DFT results

RPBE//rev-vdW-DF2 gives MoOCl4(a) → MoOCl3(a) + Cl(a) on the Si-terminated (110) face of Mo3Si an activation barrier relative to the adsorbed reactant of 0.01 eV and a transition-state level on the energy profile, with the gas-phase reactant as zero of -1.62 eV.
PBEsol + Landauer transport gives the CsCl-type RuAl(110) / about 10 Å of melt-quenched W2C / CsCl-type RuAl(110) junction (the lowest in energy of 3 small samples, listed from the bottom up, close-packed rows parallel) (remark: the same calculation in r2SCAN missed its lab check on sharp joins of pure metals; a learned potential made the glass) a specific resistance (resistance × area) of 3.37 fΩ m², a mean electron reflection probability of 82.1 % and a specific Landauer conductance (per unit area) of 0.2437 ×10¹⁵ S/m².
PBEsol ΔSCF on r²SCAN+rVV10 geometries gives a Hf atom (in C9H24HfN3; bonded to 3 N, and to O of the surface) of the adsorbed product of the step O-H* + Hf(NEtMe)4 → O-Hf(NEtMe)3* + HNEtMe on Ge(100)-(2×1), with one OH and one H on each dimer, and every OH on the same side of the row (coverage 0.78 per nm²) (remark: not checked against measurements; the product may have lower forms; less sure for a transition metal in a compound) a Hf 4f7/2 BE shift (ref. Hf bound to 4 N in gaseous TEMAH) of -0.21 eV.
HSE06 on r²SCAN geometries gives O2Si (P3121) (α-quartz structure, uniaxial tension along [2-1-13], all other stress components relaxed) (remark: the indices depend on the axes' setting, which may be turned 180° about c from the usual one; on a coarse k-mesh that may miss the band edges) an E_g at σ_max(r2SCAN) of 4.10 eV.
RPBE gives Nb on Al's site in B2 RuAl (Pm-3m) (remark: not checked against measurements) an isotropic elastic dipole (positive for lattice expansion) of 6.1 eV.
HSE06 gives ZrTe (P-6m2) (r2SCAN structure) (remark: its Fermi surface is small, so slight doping could change this greatly) a mean Fermi velocity v_F of 4.11 ×10⁵ m/s.
r²SCAN+rVV10 predicts that MoF6 adsorbed on the clean Ti(0001) surface (adsorbed as the whole molecule, 0.84 per square nanometre) (remark: the slab's magnetism is unchecked; the slab's magnetism is probably much exaggerated; at best metastable, as a reacted form is lower in r2SCAN+rVV10; a bond of the surface opens) has an adsorption-induced deformation energy of the surface of 1.55 eV, an adsorbate strain energy (distortion/interaction analysis) of 5.46 eV, an interaction energy between the deformed adsorbate and the deformed surface of -12.06 eV and a change in nonlocal dispersion energy on adsorption of -0.38 eV.
scalar-relativistic r²SCAN gives an isolated system of one neutral silicon atom and one neutral calcium atom (lowest-energy state found, classical scattering from the repulsive branch, Si incident on Ca at rest, as a function of laboratory energy) (remark: not checked against measurements) a S_n(E = 170 eV) of 275 eV Å², a S_n(E = 510 eV) of 456 eV Å², a S_n(E = 1701 eV) of 652 eV Å² and a S_n(E = 5102 eV) of 849 eV Å².
HSE06 predicts that a Ga atom (bonded to 4 N at 1.94 to 1.97 Å; 3.0 Å from the defect's centre; 5.9 Å into the GaN from the interface at the Ga face (0001) of GaN) at interstitial H (charge +1; 4.7 Å into the GaN from the interface at the Ga face (0001) of GaN) in a stack of SiO2 on the polar faces of GaN (remark: one small model of the interface) has an IAO partial charge on Ga in the ground state of 0.86 e.
r²SCAN+rVV10 predicts that the removal of one surface atom as MoF6(g) on F-substituted monolayer MoS2 with 11.5 S atoms per nm² replaced (lateral cell area of 1.40 nm²) (remark: not checked against measurements; an upper bound) has an energy required for removal at the least strongly held site found, any ligands being taken from the surface of 12.31 eV.
ωB97M-V//ωB97X-D3(BJ) gives the gas-phase ion-pair formation e⁻ + GeH3(NHMe) → GeH3⁻ + NHMe⁺ (rearranged) + e⁻ (remark: not checked against measurements) a reaction threshold energy from thermochemistry at 0 K of 7.54 eV.
ωB97M-V//ωB97X-D3(BJ) gives F⁻ formation from gas-phase NiF(OH)⁻ by neutral loss of Ni(OH) (remark: not checked against measurements) a dissociation energy at 0 K of 3.63 eV.
optB88-vdW//r²SCAN+rVV10 gives methoxo(methyl)bis(methylcyclopentadienyl)hafnium adsorbed on AlN(0001) with 75% of the surface Al atoms bearing NH2 and 25% bearing NH3 (lateral cell area: 1.00 nm²) (remark: not checked against measurements; the polar slab has an unscreened field) an adsorption energy for molecular (undissociated) adsorption, negative if favorable of -1.04 eV.
r²SCAN+rVV10 gives an isolated Cu adatom on the bare MgO(100) surface (remark: this method missed its lab check on metal adatoms) an energy change on adsorbing an isolated atom on the surface (negative if bound) of -1.364 eV.
PBEsol gives Ni diffusion along the Σ3 (111)[1-10] symmetric tilt grain boundary in fcc Al (remark: the same calculation in r2SCAN missed its lab check) an E_a along [1-10], with any defect formation energy included of 1.39 eV, an E_a along [11-2], with any defect formation energy included of 1.39 eV, a minimum activation energy over directions, referenced to bulk diffusion of -0.24 eV and an activation energy in the easiest direction minus the bulk value, plus the segregation energy of -0.24 eV.
ωB97M-V//PBE0-D3(BJ) gives the gas-phase reaction GaEt3(PMe3) → GaEt3 + PMe3 (remark: this method missed its lab check) a BDE_298 of 77.1 kJ/mol, a ΔG (298 K, 1 bar) of 26 kJ/mol, a ΔG (500 K, 1 bar) of -10 kJ/mol and a ΔG (700 K, 1 bar) of -46 kJ/mol.
r²SCAN predicts that a Ga atom (bonded to 3 O and 1 H; to 4 O without the defect; 1.71 Å from the defect) at an O vacancy holding one H (charge +1; as H on metal; the missing O was bonded to 3 Ga; nearest metals Ga at 1.7 Å, Ga at 1.9 Å, Ga at 2.0 Å, Zn at 3.5 Å and Zn at 3.5 Å) in amorphous In-Ga-Zn oxide (In:Ga:Zn = 1:3:2) (remark: not checked against measurements; a learned potential made the glass; without the cell's charged background, about 0.2 eV higher per unit of positive charge; with the core hole its sign may differ) has an initial-state ΔBE(Ga 1s) vs. the Ga mean in the defect-free film of 0.98 eV and an initial-state chemical shift of the Ga 1s XPS binding energy from the same atom's defect-free value of 0.89 eV.
r²SCAN-D4/SMD//B3LYP-D4 with no outer waters and a literature proton hydration energy gives the aqueous equilibrium [NbO(O2)(OH)(H2O)3] ⇌ [NbO(O2)(OH)2(H2O)2]⁻ + H⁺ (ligand, in any protonation state: peroxide) (remark: the same calculation in ωB97M-V/SMD missed its lab check; the method's mean absolute error on like measurements is 4.0 log units) a pK_a at 25 °C of 4.7.
r²SCAN+rVV10 gives one Ar atom in B- and P-doped silica glass with B:P:Si = 3:2:14 (simulated as Si28B6P4O75) (at one cell's bottleneck, in a ring of 5 Si, 3 B, 2 P and 10 O atoms, centred 1.95 Å from the nearest atom of the undisturbed glass, closest contact Ar to B 2.56 Å, at the transition state) (remark: the glass is a bond-switching model) an atoms-in-molecules (AIM) charge on argon of 0.00 e, a largest atomic displacement u_max (glass atoms only) of 0.94 Å and an E_strain (glass) of 0.81 eV.
r²SCAN+rVV10 predicts that Al substitutional at the Se site of freestanding single-layer 2H-WSe2 (remark: a lower bound, as the guest's own compounds aren't counted; not checked against measurements) has an E_form of the neutral defect, W-rich, Al reference: fcc bulk of 3.00 eV and an E_form of the neutral defect, Se-rich, Al reference: fcc bulk of 3.81 eV.
DD-PBE0 on HSE06 geometries gives interstitial O next to interstitial O in monoclinic ZrO2 (P21/c) (charge +1, spin 1/2, about C1 symmetry, nucleus: O with 1 O at 1.45 Å and 3 Zr at 2.19 to 2.30 Å, part of the defect, 4.73 Å from the atom with the most spin) a ¹⁷O isotropic hyperfine coupling constant of 0.07 MHz, a ¹⁷O anisotropic HFCC A_aniso (A∥ = A_iso + 2A_aniso) of -0.07 MHz, a C_Q(¹⁷O) of -17.6 MHz and a Voronoi spin population of the atom of 0.000 electrons.
HISS + transition-state theory with a kT/h prefactor predicts that Si2N2O/Si(001) interface with a nearby nitrogen vacancy (1.4 Å into the amorphous Si2N2O from interface 1, total charge +1, reaction: among the atoms of the N vacancy + H2, a step that breaks N-Si, Si-Si and H-H and forms Si-H and Si-H) (remark: one path at one site in one model; a more direct path may be much lower; not checked against measurements) has a decadic logarithm of the forward rate constant in 1/s, corrected for zero-point energy, at 125 °C of -1.6, a decadic logarithm of the forward rate constant in 1/s, corrected for zero-point energy, at 400 °C of 4.6, a zero-point-corrected log10 of the reverse reaction rate in s⁻¹ at 125 °C of -3.7 and a zero-point-corrected log10 of the reverse reaction rate in s⁻¹ at 400 °C of 3.3.
harmonic transition-state theory on optB88-vdW//rev-vdW-DF2 predicts that the surface reaction IrF5(ads) + AlH3F(ads) → IrHF5(ads) + AlH2F(ads) on Al/Ir-terminated IrAl(110) (remark: the same calculation in rev-vdW-DF2 missed its lab check on barriers; a bond is so stretched that an adsorbate may be little more than its pieces; only an estimate, as no saddle converged) has a log10 of the site-normalized backward rate constant in s⁻¹ at unit coverages, 300 °C of 9.1.
ωB97M-V/C-PCM//B3LYP-D4 predicts that the process NH3 + GeH2(SiH3)2 → GeH2(NH2)(SiH3) + SiH4 in the aqueous phase (1 M undissociated species in pure water, implicit solvent only) (remark: checked against only a few measurements) has a Gibbs free energy of reaction at 25 °C of 26.1 kJ/mol.
RPA@PBEsol//r²SCAN+rVV10 gives adsorbed H2S on a bare α-Al2O3 (0001) surface (adsorbed as the whole molecule, 0.73 per square nanometre) (remark: at best metastable, as a reacted form is lower in r2SCAN+rVV10) an adsorption energy, negative when adsorption is favourable of -0.82 eV.
r²SCAN+rVV10 with spin–orbit coupling gives the in-layer Ti interstitial defect in free-standing ML 1T-PtSe2 (remark: such values missed their lab check) an acceptor level (1-/0) above E_v of 1.54 eV, an acceptor level (1-/0) below E_c of -0.14 eV and a (0/-1) transition level referenced to vacuum of -4.21 eV.
HISS predicts that interstitial H in amorphous In-Ga-Zn oxide (In:Ga:Zn = 10:1:1) (mean over sites, Fermi level at the conduction band minimum, against ½H2) (remark: a learned potential made the glass; not checked against measurements; some of its traps are shallow in r2SCAN, and may ionise in a larger cell) has a defect formation energy E^f[X^q] for q = -1 of 0.69 eV.
PW6B95-D3(BJ)//ωB97X-D3(BJ) gives the product complex of the gas-phase ligand exchange Ga(CH3)3 + AlI3 → Ga(CH3)2I + Al(CH3)I2 (singlet) (remark: not checked against measurements) a ΔH(298 K) relative to separated reactants of -136.5 kJ/mol.
RPBE//rev-vdW-DF2 predicts that the reaction Ru(tmm)(CO)3* → Ru(CO)3* + tmm* on Ru/Si-terminated CsCl-type RuSi(110) (tmm: trimethylenemethane) (remark: this method puts whole depositions too far uphill) has a ΔE of reaction with adsorbates at infinite separation of -1.00 eV.
LAK on r²SCAN geometries predicts that an O atom (bonded to 2 In, 1 Ga and 1 Zn; 3.42 Å from the defect) at an O vacancy holding one H (charge -1; as H on metal; the missing O was bonded to 3 In and 1 Ga; nearest metals Ga at 1.5 Å, Zn at 1.9 Å, Ga at 2.2 Å, Zn at 3.2 Å and Ga at 3.3 Å) in amorphous InGaZnO4 (remark: such values missed their lab check; a learned potential made the glass; metals trap two of the electrons, and in HSE06 such forms are almost never as stable as charge +1; the sign means little, as η is near 1) has a C_Q (e²qQ/h) of ¹⁷O of -2.10 MHz.
r²SCAN gives Si (Fd-3m) with Sb on 0.463% of the Si sites (2.3×10²⁰ cm⁻³) (periodic array of neutral dopants, at the undoped r2SCAN lattice, no spin-orbit coupling) (remark: not checked against measurements) a ΔE_VBM (doped minus undoped, host cores aligned) of -0.013 eV, a band-unfolding weight of the VBM state of 100 %, an atom-projected weight of Sb at the valence band edge E_V of 0.8 %, a conduction-band shift ΔE_c relative to the undoped crystal, aligned at the host cores of -0.023 eV, an unfolded spectral weight of the conduction band minimum of 99 % and a Sb character of the CBM of 1.8 %.
LAK on r²SCAN geometries predicts that an O atom (bonded to 2 In and 2 Zn; 2.95 Å from the defect) at an O vacancy (charge +2; the missing O was bonded to 1 In and 3 Zn; nearest metals Zn at 2.0 Å, Zn at 2.3 Å, In at 2.4 Å, Zn at 2.6 Å and Zn at 3.3 Å) in amorphous multicomponent oxide with In, Ga and Zn cations in a mole ratio of 1:1:4 (remark: such values missed their lab check; a learned potential made the glass; the sign means little, as η is near 1) has a C_Q (e²qQ/h) of ¹⁷O of 3.56 MHz.